Computed values

We ran hybrid DFT (HSE06) on K2TeO4 (I4/mmm) (on the lattice of Rb2TeO4) and found that its calculated smallest direct gap is 3.288 eV.
We ran HSE06+D3 on CClN (I4mm) (under 2 GPa) and found that its calculated smallest direct gap is 6.481 eV and its median energy of the optical transitions is 10.86 eV.
We ran r2SCAN+D3(BJ) on CH4N2Se (P4/nmm) (under 1 GPa) and found that its calculated smallest direct gap is 4.022 eV.
When Cd5MgTe5S (Cm) (on the lattice of Ca5MgTe5S) is calculated with r2SCANh, the calculated smallest direct gap is 1.201 eV.
We ran r2SCAN0 on carbon ditelluride (Ibam) (C2/c before relaxation) and found that its calculated smallest direct gap is 1.489 eV.
We ran vdW-DF3-opt2 on Cs3NbO4 (Imm2) (+1.5% biaxial (001) strain at constant perpendicular cell length) and found that its calculated smallest direct gap is 3.134 eV.
When CdPb4S4Se (R3m) (ε = +2.25% along [11-20], all other strain components zero) is calculated with GW (G0W0 from r2SCAN), the calculated smallest direct gap is 0.982 eV.
We ran HSE06@PBE on BaSnZr2O6 (Amm2) and found that its calculated smallest direct gap is 4.505 eV.